Simulation summary

| formula | space group | system | functional | remark | result |
|---|---|---|---|---|---|
| monoclinic hafnium dioxide | P21/c, no. 14 | tungsten–vacancy complex (W(Hf)–Va(Hf)), total spin moment of 1 μB in the +1 charge state and 0 μB in the 0 charge state, with a metastable structure in the 0 charge state | DD-r2SCAN | one charge is never the lowest (negative U); such barriers missed their lab check, and real ones can be far lower | Marcus activation energy for electron capture by the defect in charge state +1 1.10 eV |
| H3O⁺-promoted hydrolysis of the Ge–O bond of the SiGe oxide model cluster Ge(OH)3-OSiH3 in water | - | etchant 1 mol dm⁻³, 1 additional explicit solvent water, associative mechanism | B3LYP-D4/C-PCM | this method missed its lab check; with so few waters the barrier may be far off | Gibbs free energy increase at 25 °C between the two points that define the ωB97M-V barrier 58.7 kJ/mol |
| IrO(EtCp) adsorbed on Ir(100) | - | - | rev-vdW-DF2 | an adsorbate's ring lies on the surface, and has nearly left its metal | shortest Ir-Ir bond length at the adsorbate/surface interface 2.51 Å; minimum adsorbate–surface C–Ir distance 2.12 Å; maximum C–C bond distance in the adsorbate 1.52 Å; d_Ir–C of the adsorbed species 2.11 Å; d_Ir–O of the adsorbed species 1.74 Å |
| a shorted capacitor of polar (Pca21) Hf0.5Zr0.5O2 (111) between Ir(111) electrodes | - | 6 cation planes thick, ordered alloy, fcc Ir strained to fit the film, abrupt single-domain model, polarization counted from cubic fluorite, with 1/2 H added for each outermost cation at its top interface, polarized toward the top interface, at the interface that the polarization points toward | r2SCAN+rVV10 | not checked against measurements | Δz_max of the film's O beyond its outermost cations 0.85 Å |
| wurtzite gallium(III) nitride | - | fluorine–iron complex (F(N)–Fe(Ga)), charge +1, spin 2, about Cs symmetry, nucleus: N with 3 Ga at 1.91 to 1.94 Å and 1 Fe at 1.95 Å, 1.95 Å from the atom with the most spin | r2SCAN on HSE06 geometries | in a test radical the isotropic part was over 25% off the all-electron value | isotropic ¹⁴N hfcc 3.51 MHz; ¹⁴N dipolar HFCC A_dip (A∥ = A_iso + 2A_dip) 0.63 MHz |
| amorphous Ga-Zn-O with Ga:Zn = 5:1 | - | Ga atom (neighbours O at 1.90, 1.92, 2.00 and 2.00 Å; H at 1.61 Å; nearest metal Ga at 2.93 Å; 1.61 Å from the defect) at an O vacancy with one H 2.1 Å away (charge -1; as H on metal; the missing O was bonded to 3 Ga; the metals nearest to the vacant site are Ga at 1.5 Å, Ga at 1.6 Å, Ga at 2.1 Å, Ga at 3.2 Å and Zn at 3.3 Å) | DFT (r2SCAN) | such values missed their lab check; a learned potential made the glass; metals trap two of the electrons | gallium-71 quadrupolar coupling C_Q -22.6 MHz; EFG asymmetry parameter η 0.88 |
| protonolysis reaction SiHI(CH3)2(g) + HI(g) → SiHI2CH3(g) + CH4(g) | - | - | PW6B95-D3(BJ)//ωB97X-D3(BJ) | - | ΔH_rxn at 298 K -81.9 kJ/mol |
| isolated Co adatom on Ta(110) with 25% Ga in the top layer | - | - | RPBE | the same calculation in r2SCAN+rVV10 missed its lab check on metal adatoms; the added element's arrangement is assumed | adsorption energy relative to the free atom (negative = bound) -4.226 eV |